Simulation summary

K4Ag2SbBi (space group No. 38) by LDA -> average electron effective mass 0.19 m_0
ZnHfO3 (zinc hafnium oxide) (space group No. 161) by PBE -> static dielectric constant ε0 35.1
ordered Mg0.5Cd0.5S0.5Se0.5 (space group No. 156), neutral Mg vacancy defect, 36-atom host supercell, chemical potentials taken from the elemental phases by LDA (remark: doubtful: it includes the strain energy of another functional's geometry) -> formation energy E_f 5.53 eV
Rb2PtC2 (space group P-3m1), (11-20) surface, 5.5 Å film by PBE -> ionization energy 1.19 eV